Relaxed structures from a DFT study of Mn substituting for Co at the Σ3 (112)[1-10] symmetric tilt grain boundary in fluorite CoSi2

They can include metastable forms and reference structures, such as a clean host or a free molecule. Learned potentials proposed many of the starting structures, and made any amorphous part.

A slab (65 Co, 1 Mn and 132 Si atoms, net moment 4.4 μB), relaxed in r2SCAN with the first 27 atoms held:
198
Lattice="11.276 0 0 0 9.2068 0 0 0 36.63" pbc="T T F"
Si 0.942 2.056 15.955
Si 4.701 2.056 15.955
Si 8.459 2.056 15.955
Co 0.942 4.343 16.138
Co 4.701 4.343 16.138
Co 8.459 4.343 16.138
Si 0.942 6.712 16.061
Si 4.701 6.712 16.061
Si 8.459 6.712 16.061
Si 2.821 5.323 17.182
Si 6.58 5.323 17.182
Si 10.339 5.323 17.182
Co 2.821 7.716 17.198
Co 6.58 7.716 17.198
Co 10.339 7.716 17.198
Si 2.821 0.9 17.333
Si 6.58 0.9 17.333
Si 10.339 0.9 17.333
Si 0.942 2.677 18.299
Si 4.701 2.677 18.299
Si 8.459 2.677 18.299
Co 0.942 4.953 18.475
Co 4.701 4.953 18.475
Co 8.459 4.953 18.475
Si 0.942 7.269 18.515
Si 4.701 7.269 18.515
Si 8.459 7.269 18.515
Co 10.33 4.171 6.449
Co 2.843 4.171 6.452
Co 6.587 4.18 6.479
Si 2.858 6.433 6.52
Si 6.585 6.429 6.542
Si 10.313 6.434 6.52
Mn 0.946 2.642 7.287
Si 0.949 5.05 7.337
Si 0.946 0.262 7.378
Si 4.724 4.977 7.441
Si 8.448 4.978 7.44
Co 0.948 7.267 7.372
Co 4.707 7.294 7.419
Co 8.463 7.295 7.418
Si 4.71 0.36 7.529
Si 8.456 0.361 7.529
Co 2.796 1.224 8.435
Co 10.373 1.223 8.434
Co 6.584 1.219 8.467
Si 2.82 8.112 8.471
Si 6.585 8.112 8.489
Si 10.351 8.112 8.471
Si 2.926 3.486 8.572
Si 6.582 3.466 8.581
Si 10.238 3.484 8.57
Co 0.945 4.199 9.522
Si 4.698 1.942 9.595
Si 8.471 1.942 9.594
Co 4.719 4.266 9.647
Co 8.448 4.266 9.645
Si 0.945 6.523 9.55
Si 4.707 6.556 9.579
Si 8.459 6.556 9.578
Si 0.947 1.902 9.683
Si 2.829 0.429 10.632
Si 6.582 0.443 10.641
Si 10.337 0.428 10.632
Co 2.809 7.322 10.628
Co 10.358 7.321 10.627
Si 2.8 5.019 10.663
Si 6.585 5.038 10.7
Si 10.366 5.018 10.663
Co 6.584 7.34 10.651
Si 0.943 3.492 11.748
Si 0.945 8.091 11.727
Si 4.694 8.098 11.717
Si 8.473 8.097 11.717
Co 0.944 1.173 11.784
Co 4.698 1.182 11.764
Co 8.468 1.182 11.764
Si 4.705 3.48 11.792
Si 8.455 3.48 11.791
Co 2.813 4.246 12.848
Co 10.349 4.245 12.848
Si 2.818 6.553 12.806
Si 6.58 6.551 12.818
Si 10.341 6.553 12.805
Si 2.823 1.945 12.865
Si 6.583 1.944 12.858
Si 10.342 1.945 12.866
Co 6.581 4.244 12.876
Si 0.942 0.429 13.924
Si 4.7 0.433 13.913
Si 8.46 0.433 13.913
Si 0.943 5.034 13.925
Si 4.695 5.033 13.923
Si 8.468 5.033 13.923
Co 0.942 7.324 13.891
Co 4.699 7.327 13.887
Co 8.462 7.326 13.886
Si 2.822 8.105 14.909
Si 6.581 8.106 14.908
Si 10.34 8.104 14.909
Si 2.82 3.575 15.018
Si 6.58 3.573 15.031
Si 10.34 3.574 15.019
Co 2.822 1.178 15.1
Co 6.58 1.178 15.096
Co 10.338 1.177 15.101
Co 2.824 1.869 19.336
Co 6.578 1.866 19.336
Co 10.338 1.867 19.334
Si 2.822 8.741 19.432
Si 6.579 8.739 19.432
Si 10.34 8.741 19.434
Si 2.822 4.194 19.544
Si 6.579 4.188 19.54
Si 10.339 4.191 19.54
Si 0.944 1.147 20.521
Si 4.699 1.144 20.535
Si 8.458 1.141 20.519
Si 0.945 5.73 20.598
Si 4.698 5.731 20.594
Si 8.46 5.728 20.595
Co 0.944 8.069 20.589
Co 4.697 8.068 20.588
Co 8.46 8.064 20.587
Si 2.827 2.645 21.59
Si 6.575 2.637 21.592
Si 10.342 2.64 21.588
Co 2.822 4.962 21.683
Co 6.574 4.954 21.672
Co 10.343 4.956 21.675
Si 2.82 7.268 21.693
Si 6.577 7.258 21.672
Si 10.341 7.264 21.681
Co 0.952 1.894 22.678
Co 4.696 1.892 22.7
Co 8.458 1.883 22.676
Si 8.456 4.18 22.73
Si 0.944 4.198 22.758
Si 4.698 4.185 22.755
Si 0.947 8.8 22.766
Si 4.688 8.797 22.762
Si 8.466 8.792 22.761
Si 2.822 1.133 23.809
Si 6.577 1.128 23.801
Si 10.342 1.127 23.77
Si 6.564 5.719 23.838
Si 10.346 5.726 23.834
Co 6.573 8.03 23.829
Si 2.826 5.724 23.851
Co 2.81 8.03 23.872
Co 10.353 8.025 23.857
Si 0.964 2.672 24.844
Si 4.705 2.634 24.9
Si 8.454 2.643 24.857
Co 4.691 4.931 24.93
Co 8.45 4.94 24.889
Co 0.956 4.974 24.945
Si 4.703 7.233 24.911
Si 8.452 7.238 24.89
Si 0.94 7.274 24.995
Co 10.357 1.879 25.931
Si 10.326 4.216 25.947
Co 2.823 1.863 26.007
Co 6.593 1.867 25.992
Si 2.82 4.17 26.038
Si 6.584 4.181 26.003
Si 2.821 8.758 26.035
Si 6.554 8.767 25.995
Si 10.339 8.763 26.017
Si 0.938 1.127 26.946
Si 8.47 1.115 27.045
Si 8.452 5.717 27.043
Si 4.722 1.094 27.073
Si 0.931 5.731 27.11
Si 4.655 5.654 27.098
Co 4.687 7.96 27.097
Co 8.429 8.015 27.061
Co 0.94 8.064 27.284
Si 10.257 2.728 27.967
Co 10.325 4.974 28.134
Si 2.82 2.525 28.212
Si 6.642 2.646 28.151
Co 6.578 4.962 28.177
Si 2.84 7.116 28.153
Si 6.59 7.21 28.202
Si 10.304 7.217 28.221
Co 2.731 4.816 28.271
Si 4.734 4.117 29.124
Si 8.451 4.151 29.127
Si 8.582 8.831 29.111
Si 1.025 0.125 29.171
Si 0.779 3.982 29.234
Si 4.865 8.754 29.195
Co 8.625 1.835 29.28
Co 4.743 1.856 29.26
Si 6.679 1.152 30.131
Si 10.862 1.819 30.052
Si 3.032 0.764 30.194

A slab (66 Co and 132 Si atoms), relaxed in r2SCAN with the first 27 atoms held:
198
Lattice="11.276 0 0 0 9.2068 0 0 0 36.63" pbc="T T F"
Si 0.942 2.056 15.955
Si 4.701 2.056 15.955
Si 8.459 2.056 15.955
Co 0.942 4.343 16.138
Co 4.701 4.343 16.138
Co 8.459 4.343 16.138
Si 0.942 6.712 16.061
Si 4.701 6.712 16.061
Si 8.459 6.712 16.061
Si 2.821 5.323 17.182
Si 6.58 5.323 17.182
Si 10.339 5.323 17.182
Co 2.821 7.716 17.198
Co 6.58 7.716 17.198
Co 10.339 7.716 17.198
Si 2.821 0.9 17.333
Si 6.58 0.9 17.333
Si 10.339 0.9 17.333
Si 0.942 2.677 18.299
Si 4.701 2.677 18.299
Si 8.459 2.677 18.299
Co 0.942 4.953 18.475
Co 4.701 4.953 18.475
Co 8.459 4.953 18.475
Si 0.942 7.269 18.515
Si 4.701 7.269 18.515
Si 8.459 7.269 18.515
Co 2.8 4.166 6.483
Co 6.588 4.163 6.482
Co 10.376 4.166 6.483
Si 2.853 6.404 6.514
Si 10.32 6.404 6.513
Si 6.586 6.411 6.553
Si 0.944 0.375 7.327
Co 0.948 7.303 7.34
Si 0.949 5.027 7.404
Si 4.706 4.965 7.409
Si 8.469 4.965 7.407
Co 4.704 7.283 7.428
Co 8.468 7.283 7.427
Si 4.708 0.352 7.539
Si 8.458 0.353 7.539
Co 0.946 2.684 7.567
Co 2.807 1.217 8.444
Co 10.361 1.215 8.445
Co 6.583 1.209 8.475
Si 2.813 8.115 8.459
Si 6.586 8.102 8.487
Si 10.36 8.115 8.459
Si 2.889 3.478 8.573
Si 6.582 3.46 8.577
Si 10.275 3.475 8.571
Si 0.945 6.539 9.532
Si 4.701 1.934 9.594
Si 8.467 1.934 9.594
Co 0.944 4.224 9.588
Co 4.709 4.254 9.631
Co 8.457 4.255 9.63
Si 4.699 6.545 9.576
Si 8.466 6.545 9.575
Si 0.946 1.916 9.697
Si 2.832 0.427 10.63
Si 6.582 0.433 10.646
Si 10.333 0.426 10.63
Co 2.808 7.326 10.624
Co 6.583 7.327 10.646
Co 10.358 7.326 10.624
Si 2.807 5.024 10.674
Si 6.585 5.029 10.685
Si 10.359 5.023 10.674
Si 0.946 8.089 11.726
Si 4.696 8.095 11.712
Si 8.471 8.094 11.713
Co 0.945 1.168 11.786
Co 4.698 1.18 11.766
Co 8.467 1.18 11.766
Si 0.942 3.491 11.775
Si 4.703 3.477 11.786
Si 8.458 3.477 11.785
Si 6.58 6.547 12.815
Si 2.819 6.552 12.804
Si 10.34 6.552 12.803
Si 2.824 1.943 12.868
Si 6.582 1.941 12.858
Si 10.341 1.943 12.868
Co 2.82 4.244 12.856
Co 6.581 4.242 12.863
Co 10.342 4.244 12.856
Si 0.942 0.426 13.927
Si 4.7 0.431 13.914
Si 8.46 0.431 13.914
Si 0.944 5.033 13.925
Si 4.699 5.032 13.924
Si 8.463 5.033 13.924
Co 0.942 7.322 13.889
Co 4.699 7.326 13.884
Co 8.461 7.325 13.884
Si 2.823 8.104 14.909
Si 6.581 8.105 14.908
Si 10.339 8.103 14.909
Si 2.821 3.574 15.023
Si 6.58 3.573 15.025
Si 10.338 3.574 15.024
Co 2.822 1.177 15.101
Co 6.58 1.178 15.097
Co 10.338 1.176 15.102
Co 2.824 1.869 19.335
Co 6.578 1.866 19.336
Co 10.338 1.867 19.334
Si 2.822 8.74 19.432
Si 6.579 8.738 19.432
Si 10.34 8.74 19.434
Si 2.822 4.193 19.544
Si 6.579 4.187 19.54
Si 10.339 4.191 19.54
Si 0.944 1.146 20.52
Si 4.7 1.143 20.535
Si 8.458 1.14 20.518
Si 0.945 5.729 20.598
Si 4.699 5.729 20.594
Si 8.46 5.726 20.595
Co 0.944 8.067 20.589
Co 4.698 8.067 20.588
Co 8.461 8.063 20.587
Si 2.827 2.643 21.59
Si 6.576 2.635 21.592
Si 10.342 2.638 21.588
Co 2.822 4.96 21.683
Co 6.575 4.952 21.672
Co 10.343 4.955 21.675
Si 2.82 7.266 21.692
Si 6.578 7.256 21.671
Si 10.341 7.262 21.681
Co 0.953 1.892 22.677
Co 4.696 1.89 22.7
Co 8.459 1.881 22.676
Si 8.457 4.178 22.73
Si 0.945 4.195 22.758
Si 4.699 4.183 22.755
Si 0.947 8.797 22.766
Si 4.688 8.794 22.762
Si 8.467 8.79 22.761
Si 2.822 1.13 23.809
Si 6.578 1.125 23.8
Si 10.343 1.124 23.769
Si 6.565 5.716 23.838
Si 10.347 5.724 23.834
Co 6.574 8.027 23.828
Si 2.827 5.722 23.851
Co 2.81 8.028 23.872
Co 10.354 8.023 23.857
Si 0.965 2.669 24.844
Si 4.705 2.631 24.899
Si 8.455 2.639 24.857
Co 4.692 4.928 24.93
Co 8.451 4.936 24.889
Co 0.957 4.971 24.945
Si 4.703 7.229 24.909
Si 8.453 7.235 24.89
Si 0.94 7.27 24.995
Co 10.358 1.875 25.931
Si 10.327 4.212 25.947
Co 2.823 1.86 26.006
Co 6.593 1.864 25.992
Si 2.821 4.167 26.038
Si 6.585 4.177 26.002
Si 2.821 8.754 26.035
Si 6.554 8.764 25.994
Si 10.339 8.759 26.018
Si 0.938 1.123 26.945
Si 8.47 1.111 27.044
Si 8.453 5.713 27.043
Si 4.722 1.089 27.072
Si 0.932 5.727 27.11
Si 4.655 5.651 27.098
Co 4.688 7.957 27.094
Co 8.429 8.011 27.061
Co 0.94 8.06 27.284
Si 10.258 2.724 27.967
Co 10.327 4.969 28.133
Si 2.821 2.522 28.212
Si 6.643 2.642 28.151
Co 6.579 4.957 28.176
Si 2.841 7.113 28.154
Si 6.589 7.206 28.203
Si 10.303 7.213 28.221
Co 2.733 4.813 28.271
Si 4.735 4.112 29.124
Si 8.452 4.147 29.127
Si 8.582 8.827 29.11
Si 1.025 0.12 29.17
Si 0.78 3.977 29.234
Si 4.862 8.748 29.194
Co 4.744 1.85 29.259
Co 8.625 1.831 29.279
Si 6.68 1.149 30.131
Si 10.862 1.814 30.052
Si 3.03 0.763 30.193

A slab (65 Co, 1 Mn and 132 Si atoms, net moment 2.5 μB), relaxed in r2SCAN with the first 27 atoms held:
198
Lattice="11.276 0 0 0 9.2068 0 0 0 36.63" pbc="T T F"
Si 0.942 2.056 15.955
Si 4.701 2.056 15.955
Si 8.459 2.056 15.955
Co 0.942 4.343 16.138
Co 4.701 4.343 16.138
Co 8.459 4.343 16.138
Si 0.942 6.712 16.061
Si 4.701 6.712 16.061
Si 8.459 6.712 16.061
Si 2.821 5.323 17.182
Si 6.58 5.323 17.182
Si 10.339 5.323 17.182
Co 2.821 7.716 17.198
Co 6.58 7.716 17.198
Co 10.339 7.716 17.198
Si 2.821 0.9 17.333
Si 6.58 0.9 17.333
Si 10.339 0.9 17.333
Si 0.942 2.677 18.299
Si 4.701 2.677 18.299
Si 8.459 2.677 18.299
Co 0.942 4.953 18.475
Co 4.701 4.953 18.475
Co 8.459 4.953 18.475
Si 0.942 7.269 18.515
Si 4.701 7.269 18.515
Si 8.459 7.269 18.515
Co 2.831 4.141 6.496
Co 6.59 4.141 6.496
Co 10.348 4.141 6.496
Si 2.828 6.376 6.549
Si 6.587 6.376 6.549
Si 10.346 6.376 6.549
Si 0.951 4.948 7.436
Si 4.71 4.948 7.436
Si 8.468 4.948 7.436
Co 0.949 7.262 7.412
Co 4.707 7.262 7.412
Co 8.466 7.262 7.412
Si 0.946 0.347 7.507
Si 4.704 0.347 7.507
Si 8.463 0.347 7.507
Co 2.826 1.195 8.455
Co 6.585 1.195 8.455
Co 10.343 1.195 8.455
Si 2.828 8.094 8.473
Si 6.587 8.094 8.473
Si 10.346 8.094 8.473
Si 2.823 3.445 8.587
Si 6.582 3.445 8.587
Si 10.34 3.445 8.587
Si 0.947 1.936 9.59
Si 4.705 1.936 9.591
Si 8.464 1.936 9.591
Co 0.946 4.243 9.636
Co 4.704 4.243 9.636
Co 8.463 4.243 9.636
Si 0.945 6.536 9.575
Si 4.704 6.536 9.575
Si 8.463 6.536 9.575
Si 2.824 0.433 10.634
Si 6.583 0.433 10.634
Si 10.342 0.433 10.634
Co 2.825 7.326 10.638
Co 6.584 7.326 10.638
Co 10.342 7.326 10.638
Si 2.826 5.024 10.681
Si 6.584 5.024 10.681
Si 10.343 5.024 10.681
Si 0.946 8.099 11.716
Si 4.705 8.099 11.716
Si 8.463 8.099 11.716
Co 0.945 1.18 11.765
Co 4.704 1.18 11.766
Co 8.462 1.18 11.765
Si 0.942 3.475 11.793
Si 4.7 3.475 11.793
Si 8.459 3.475 11.793
Si 2.821 6.552 12.812
Si 6.58 6.552 12.812
Si 10.338 6.552 12.812
Si 2.824 1.944 12.858
Si 6.583 1.944 12.858
Si 10.341 1.944 12.858
Co 2.822 4.245 12.864
Co 6.581 4.245 12.864
Co 10.339 4.245 12.864
Si 0.942 0.433 13.914
Si 4.7 0.433 13.914
Si 8.459 0.433 13.914
Si 0.943 5.035 13.927
Si 4.702 5.035 13.927
Si 8.46 5.035 13.927
Co 0.942 7.329 13.887
Co 4.701 7.329 13.887
Co 8.46 7.329 13.887
Si 2.822 8.108 14.909
Si 6.581 8.108 14.909
Si 10.34 8.108 14.909
Si 2.821 3.575 15.026
Si 6.58 3.574 15.026
Si 10.338 3.575 15.026
Co 2.822 1.181 15.096
Co 6.58 1.181 15.097
Co 10.339 1.181 15.097
Co 2.821 1.869 19.337
Co 6.58 1.868 19.338
Co 10.338 1.869 19.337
Si 2.821 8.741 19.431
Si 6.58 8.74 19.429
Si 10.338 8.741 19.431
Si 2.821 4.191 19.54
Si 6.58 4.189 19.54
Si 10.338 4.191 19.54
Si 0.942 1.147 20.529
Si 4.699 1.146 20.532
Si 8.46 1.146 20.531
Si 0.942 5.733 20.596
Si 4.7 5.733 20.593
Si 8.46 5.733 20.593
Co 0.941 8.069 20.587
Co 4.7 8.069 20.585
Co 8.459 8.069 20.585
Si 2.82 2.642 21.593
Si 6.581 2.639 21.596
Si 10.341 2.642 21.593
Co 2.82 4.959 21.674
Co 6.579 4.958 21.671
Co 10.339 4.959 21.673
Si 2.821 7.266 21.68
Si 6.579 7.265 21.677
Si 10.338 7.266 21.68
Co 0.943 1.895 22.693
Co 4.696 1.895 22.695
Co 8.465 1.894 22.695
Si 0.94 4.189 22.743
Si 4.699 4.186 22.736
Si 8.458 4.186 22.736
Si 0.943 8.804 22.76
Si 4.701 8.804 22.755
Si 8.461 8.804 22.756
Si 2.817 1.141 23.813
Si 6.579 1.137 23.797
Si 10.341 1.14 23.812
Si 2.822 5.731 23.838
Si 6.582 5.729 23.836
Si 10.343 5.731 23.838
Co 2.823 8.039 23.846
Co 6.58 8.039 23.84
Co 10.338 8.039 23.847
Si 4.696 2.649 24.886
Si 8.469 2.649 24.885
Si 0.944 2.654 24.881
Co 4.701 4.945 24.895
Co 8.464 4.945 24.896
Co 0.945 4.952 24.908
Si 4.704 7.25 24.91
Si 8.456 7.25 24.911
Si 0.942 7.258 24.916
Co 2.813 1.883 26.01
Co 6.583 1.881 25.98
Co 10.351 1.883 26.009
Si 2.826 4.191 26.003
Si 6.582 4.189 25.985
Si 10.338 4.191 26.002
Si 2.825 8.791 26.003
Si 6.582 8.787 26.003
Si 10.338 8.791 26.003
Si 4.706 5.701 27.041
Si 8.46 5.701 27.041
Si 4.704 1.126 27.054
Si 8.459 1.126 27.055
Si 0.943 1.155 27.097
Si 0.946 5.711 27.05
Co 0.942 8.018 27.116
Co 4.706 8.008 27.104
Co 8.454 8.008 27.105
Si 6.586 2.675 28.127
Si 2.832 7.208 28.124
Si 10.327 7.209 28.123
Si 2.817 2.669 28.172
Si 10.351 2.671 28.167
Co 2.83 4.983 28.176
Co 6.583 4.977 28.158
Co 10.338 4.984 28.176
Si 6.578 7.201 28.169
Si 4.719 4.151 29.117
Si 8.448 4.153 29.117
Si 0.949 8.887 29.13
Co 4.703 1.882 29.22
Co 8.472 1.884 29.221
Si 0.946 4.299 29.186
Si 4.758 8.836 29.167
Si 8.413 8.836 29.168
Mn 0.942 1.95 29.584
Si 6.587 1.118 30.133
Si 10.246 0.848 30.194
Si 2.925 0.863 30.188

A slab (65 Co, 1 Mn and 132 Si atoms, net moment 4.4 μB), relaxed in r2SCAN with the first 27 atoms held:
198
Lattice="11.276 0 0 0 9.2068 0 0 0 36.63" pbc="T T F"
Si 0.942 2.056 15.955
Si 4.701 2.056 15.955
Si 8.459 2.056 15.955
Co 0.942 4.343 16.138
Co 4.701 4.343 16.138
Co 8.459 4.343 16.138
Si 0.942 6.712 16.061
Si 4.701 6.712 16.061
Si 8.459 6.712 16.061
Si 2.821 5.323 17.182
Si 6.58 5.323 17.182
Si 10.339 5.323 17.182
Co 2.821 7.716 17.198
Co 6.58 7.716 17.198
Co 10.339 7.716 17.198
Si 2.821 0.9 17.333
Si 6.58 0.9 17.333
Si 10.339 0.9 17.333
Si 0.942 2.677 18.299
Si 4.701 2.677 18.299
Si 8.459 2.677 18.299
Co 0.942 4.953 18.475
Co 4.701 4.953 18.475
Co 8.459 4.953 18.475
Si 0.942 7.269 18.515
Si 4.701 7.269 18.515
Si 8.459 7.269 18.515
Co 10.331 4.171 6.45
Co 2.842 4.171 6.452
Co 6.587 4.18 6.48
Si 2.858 6.433 6.521
Si 6.585 6.428 6.543
Si 10.313 6.434 6.521
Mn 0.946 2.642 7.287
Si 0.949 5.05 7.338
Si 0.946 0.262 7.377
Si 4.724 4.978 7.44
Si 8.449 4.978 7.44
Co 0.948 7.268 7.373
Co 4.707 7.295 7.419
Co 8.463 7.295 7.419
Si 4.71 0.361 7.529
Si 8.456 0.361 7.53
Co 2.796 1.224 8.435
Co 10.373 1.223 8.434
Co 6.584 1.219 8.467
Si 2.82 8.113 8.471
Si 6.585 8.112 8.489
Si 10.351 8.112 8.471
Si 2.926 3.487 8.572
Si 6.582 3.466 8.582
Si 10.238 3.485 8.57
Co 0.945 4.199 9.523
Si 4.698 1.943 9.595
Si 8.471 1.942 9.594
Co 4.719 4.267 9.646
Co 8.448 4.266 9.645
Si 0.945 6.523 9.551
Si 4.707 6.557 9.579
Si 8.459 6.556 9.578
Si 0.947 1.903 9.684
Si 2.829 0.429 10.632
Si 6.583 0.443 10.642
Si 10.337 0.429 10.632
Co 2.809 7.323 10.628
Co 10.358 7.322 10.628
Si 2.801 5.019 10.663
Si 6.585 5.038 10.7
Si 10.366 5.019 10.663
Co 6.584 7.34 10.651
Si 0.943 3.492 11.748
Si 0.946 8.092 11.727
Si 4.694 8.098 11.717
Si 8.473 8.098 11.717
Co 0.945 1.173 11.784
Co 4.698 1.183 11.764
Co 8.468 1.182 11.764
Si 4.705 3.481 11.792
Si 8.455 3.48 11.791
Co 2.813 4.246 12.848
Co 10.349 4.246 12.848
Si 2.819 6.553 12.806
Si 6.58 6.551 12.818
Si 10.341 6.553 12.806
Si 2.823 1.945 12.865
Si 6.583 1.944 12.858
Si 10.342 1.945 12.865
Co 6.581 4.245 12.876
Si 0.942 0.429 13.924
Si 4.7 0.433 13.913
Si 8.46 0.433 13.913
Si 0.943 5.034 13.925
Si 4.695 5.033 13.923
Si 8.468 5.034 13.923
Co 0.943 7.324 13.891
Co 4.699 7.327 13.886
Co 8.462 7.327 13.886
Si 2.823 8.105 14.909
Si 6.582 8.106 14.908
Si 10.34 8.105 14.909
Si 2.82 3.575 15.018
Si 6.58 3.573 15.03
Si 10.34 3.575 15.018
Co 2.822 1.179 15.1
Co 6.58 1.178 15.096
Co 10.338 1.178 15.101
Co 2.822 1.869 19.337
Co 6.58 1.866 19.337
Co 10.338 1.869 19.337
Si 2.82 8.741 19.43
Si 6.58 8.739 19.43
Si 10.339 8.742 19.431
Si 2.821 4.194 19.542
Si 6.58 4.188 19.538
Si 10.339 4.194 19.542
Si 0.942 1.149 20.53
Si 4.699 1.145 20.53
Si 8.46 1.145 20.53
Si 0.942 5.735 20.595
Si 4.698 5.732 20.593
Si 8.461 5.733 20.593
Co 0.941 8.072 20.587
Co 4.697 8.069 20.585
Co 8.461 8.069 20.586
Si 2.82 2.646 21.592
Si 6.581 2.637 21.595
Si 10.341 2.647 21.593
Co 2.818 4.964 21.677
Co 6.579 4.955 21.668
Co 10.34 4.965 21.677
Si 2.818 7.271 21.687
Si 6.579 7.259 21.667
Si 10.34 7.271 21.687
Co 0.942 1.902 22.69
Co 4.694 1.893 22.693
Co 8.466 1.894 22.693
Si 4.698 4.185 22.736
Si 8.458 4.185 22.736
Si 0.94 4.202 22.758
Si 0.942 8.807 22.761
Si 4.691 8.8 22.756
Si 8.469 8.802 22.757
Si 2.816 1.139 23.804
Si 6.579 1.131 23.792
Si 10.341 1.14 23.805
Si 2.818 5.729 23.842
Si 6.581 5.723 23.832
Si 10.346 5.731 23.843
Co 6.579 8.034 23.819
Co 2.81 8.037 23.862
Co 10.348 8.038 23.864
Si 4.698 2.643 24.886
Si 8.466 2.643 24.885
Si 0.944 2.676 24.86
Co 4.698 4.94 24.898
Co 8.465 4.94 24.897
Co 0.944 4.977 24.941
Si 4.706 7.242 24.893
Si 8.452 7.242 24.893
Si 0.941 7.279 24.968
Co 2.811 1.88 25.996
Co 6.582 1.875 25.979
Co 10.351 1.881 25.996
Si 2.833 4.189 26.006
Si 6.581 4.184 25.985
Si 10.328 4.19 26.005
Si 2.82 8.772 26.02
Si 6.58 8.778 25.985
Si 10.341 8.773 26.022
Si 0.943 1.145 26.978
Si 4.708 1.111 27.048
Si 8.454 1.111 27.048
Si 4.694 5.692 27.049
Si 8.47 5.692 27.048
Si 0.943 5.73 27.09
Co 4.713 7.992 27.066
Co 8.444 7.992 27.067
Co 0.942 8.049 27.251
Si 6.584 2.642 28.137
Si 2.789 2.604 28.174
Si 10.377 2.609 28.172
Co 2.826 4.917 28.21
Co 10.337 4.919 28.207
Co 6.583 4.968 28.156
Si 2.859 7.182 28.151
Si 6.577 7.212 28.196
Si 10.3 7.183 28.152
Si 0.954 0.037 29.145
Si 4.745 4.129 29.104
Si 8.42 4.13 29.104
Si 0.943 4.231 29.114
Co 4.667 1.856 29.23
Co 8.505 1.856 29.232
Si 4.704 8.782 29.158
Si 8.47 8.784 29.156
Si 6.585 1.091 30.117
Si 2.883 0.898 30.184
Si 10.293 0.899 30.173
